At the r2SCAN+rVV10 level, bis(ethylcyclopentadienyl)ruthenium adsorbed on a full inhibitor layer of trimethoxy(propyl)silane (bound by Si(nPr)(OMe)3 + H* → SiC5H13O2* + CH4O; 2.3 per nm²), less one molecule per cell, on hydroxylated monoclinic ZrO2(-111), with 4.5 bridging OH per nm² (1.33 nm² cell) shows a shortest H–Zr distance between the molecule and the surface (H in the molecule, Zr in the surface) of 2.96 Å, a h(Ru) of the precursor above the uppermost heavy atom of the unperturbed layer of -1.6 Å and a net Bader charge of the adsorbed molecule of 0.01 e.